Computed values

Compound	Space group	System	Method	Molecular H₂ adsorption energy (DFT, r2SCAN) [eV]
Ba8Bi2O11	P21/c	(100) surface	r²SCAN	-0.09
NO₄Sr₃V	P2₁/c	(011) surface plane	r²SCAN	-0.14
Hf6TiN8	P-1	(212) surface	r²SCAN	-0.15
CMoNZr₂	P4/nmm	(001) surface plane	r²SCAN	-0.11
Ra3Pb2O3	P4/nmm	(001) surface	r²SCAN	-0.10
BaTiN2	P21/c	(100) surface	r²SCAN	-0.12
NiCu5SnGe	Pm	(010) surface	r²SCAN	-0.23
CaN₂Ti	Pmmn	(001) surface plane	r²SCAN	-0.09
RuTeZr	F-43m	(110) surface plane	r²SCAN	-0.31
Ni2Cu3Al3	R-3m	(01-18) surface	r²SCAN	-0.12
RhSe₆Ti₃	P-31m	(0001) surface plane	r²SCAN	-0.40
GeNi₆Se₂	P-62m	(10-10) surface plane	r²SCAN	-0.23